Simulation summary

Formula  System  Theory  Remark  Result
amorphous phase of InGaZnO₄ (270 K/ps quench)  O atom (bonded to 2 In and 1 Ga; 3.76 Å from the defect) at an O vacancy (charge +2; the missing O was bonded to 2 In, 1 Ga and 1 Zn; nearest metals In at 2.3 Å, Zn at 2.5 Å, In at 3.0 Å, Ga at 3.3 Å and Ga at 3.4 Å)  DFT (r2SCAN)  such values missed their lab check; a learned potential made the glass; includes a lasting rearrangement of the glass  quadrupole coupling C_Q of ¹⁷O 5.11 MHz; field-gradient asymmetry η 0.23
amorphous mixed oxide of indium, gallium and zinc in the atomic proportions 10:1:1  O atom (bonded to 2 In and 1 Ga at 1.88 to 2.08 Å), quenched sample no. 2, free of defects  r²SCAN with semicore states  such values missed their lab check; a learned potential made the glass  quadrupole coupling C_Q of ¹⁷O 2.31 MHz